cubic Ba₂GaO₆Sb (space group Fm-3m) / r²SCAN+rVV10 / formation enthalpy: -2.51 eV per atom
trigonal Ag₂Cd₃ (space group P-3m1) / r²SCAN+rVV10 / formation enthalpy: 0.01 eV per atom
trigonal Au₃InPb (space group P-3m1) / r²SCAN+rVV10 / formation enthalpy: -0.10 eV per atom
monoclinic I₆LuRb₃ (space group P2₁/c) / r²SCAN+rVV10 / formation enthalpy: -1.65 eV per atom
CsNaWO4 (space group I-4) / DFT-r2SCAN / formation enthalpy: -2.33 eV per atom
rhombohedral Mg₂NiZn₃ (space group R-3m) / DFT-r2SCAN / formation enthalpy: -0.25 eV per atom
orthorhombic CsF₃MoO₂ (space group Imma) / DFT-r2SCAN / formation enthalpy: -2.71 eV per atom
cubic Dy₆Ni₁₆Si₇ (space group Fm-3m) / DFT-r2SCAN / formation enthalpy: -0.69 eV per atom
hexagonal Ba₂GaO₅Sc (space group P6₃/mmc) / DFT-r2SCAN / formation enthalpy: -3.01 eV per atom
CaI2 (space group R-3m) / r²SCAN+rVV10 / formation enthalpy: -1.85 eV per atom; vs expt.: CaI2 (P-3m1): formation enthalpy = -533.5 kJ/mol (single crystal, 298 K)
La3Sn (space group I4/mmm) / DFT-PBE / formation enthalpy: -0.45 eV per atom
cubic BaLa₂O₄ (space group Fd-3m) / DFT-PBE / formation enthalpy: -3.17 eV per atom